Simulation summary

At the HSE level, MnFe6 [C2/m] (+3% uniaxial strain along [010], other dimensions held) (remark: not the ground state; doubtful: it relaxed to a cell whose proportions differ from the given one's by over 8%) shows a density of electronic states g(E) within roughly 0.2 eV on either side of the Fermi level of 0.412 states/eV per atom, a DOS spin polarization near E_F of -47.46 %, a maximum local spin moment of 4.001 Bohr magnetons, an energy relative to the unstrained structure of 11.04 meV atom⁻¹ and a σ (uniaxial, tension positive) of 8.313 GPa.
At the MGGAC level, Y5Pt4 [C2/m] shows a density of electronic states g(E) within roughly 0.2 eV on either side of the Fermi level of 0.662 states/eV per atom.